Calculated properties

When three-coordinate oxygen vacancy neighboring lanthanum in HfO2 at a relative chemical potential Δμ(O) of −2 eV is calculated with VASP (PBEsol, Makov-Payne), the trap depth Et for the first electron is 1.32 eV, the relaxation energy of the first added electron is 0.913 eV and the Eb is 1.05 eV.